First-principles data

[PET-OMAD-S (machine-learned potential)] SrLaCuS3 [Cmcm], +1.6% uniaxial strain along [010], other dimensions held: energy relative to the unstrained cell = 1.094 meV/atom, uniaxial stress, positive in tension = 0.968 GPa
[r2SCAN+D3(BJ)] rhombohedral Se₅Sn₃Te [R3, rhombohedral]: mean electron mass = 0.30 electron masses
[r2SCAN meta-GGA] orthorhombic CIr₂ [Pnnm, orthorhombic]: calculated band gap = 0.0 eV
[r2SCAN+D3(BJ)-ATM+SOC] tetragonal Sc₅SiTe₄ [I4/m, tetragonal], +4.5% biaxial strain in the (001) plane, other dimensions held: density of states within about 0.2 eV of the Fermi level = 0.640 states/eV per atom